According to detailed balance with unit sticking on r2SCAN+rVV10//rev-vdW-DF2, CH3F adsorbed on Mo(111) (remark: the same calculation in rev-vdW-DF2 missed its lab check on binding energies) has a log10 k_des (s⁻¹) at 200 °C of 9.5, a log10 k_des (s⁻¹) at 300 °C of 10.2 and a log10 k_des (s⁻¹) at 400 °C of 10.7.